DFT results

Formula; Space group; System; Theory; Principal ¹³C hyperfine value (smallest in size) [MHz]; Principal ¹³C hyperfine value (middle in size) [MHz]; Principal ¹³C hyperfine value (largest in size) [MHz]; Core-polarization part of the isotropic ¹³C hyperfine coupling [MHz]
4H-silicon carbide; P63mc; C-site Cl neighboring Si-site Al, 4H polytype, charge +1, spin 1/2, on the hexagonal site of C and the hexagonal site of Si, about Cs symmetry, nucleus: C with 4 Si at 1.88 to 1.89 Å, 4.39 Å from the atom with the most spin; HSE06; 21.8; 21.8; 26.1; -0.97
C; Fd-3m; Zn on C's site, charge 0, spin 1, about C2v symmetry, nucleus: C with 4 C at 1.53 to 1.55 Å, 2.34 Å from the atom with the most spin, mean of 6 alike; HSE06; 10.7; 10.9; 18.8; -2.56